First-principles data

Compound; Symmetry; Case; Method; Remark; Result
CsZnAs (cesium zinc arsenide); P-6m2, #187; -; PET-OMat-S (machine-learned potential); without LO-TO splitting; highest zone-center phonon frequency 211 cm-1
NbVMo2; Fm-3m; neutral V-on-Nb antisite, 32-atom cell; GGA-PBEsol; -; density of states within about 0.4 eV of the Fermi level 0.749 states/eV per atom